Calculated properties

Within rev-vdW-DF2, adsorbed Ir(C2H4) on Ir(111) with preadsorbed CO at 3.9 per nm² (1.03 nm² cell) is found to have a shortest Ir(adsorbate)–Ir(surface) bond length of 2.45 angstrom, a maximum Ir–C bond distance in the adsorbate of 2.12 angstrom, a carbon–hydrogen bond length in the adsorbate of 1.09 angstrom and an intra-adsorbate C–C bond length of 1.43 angstrom.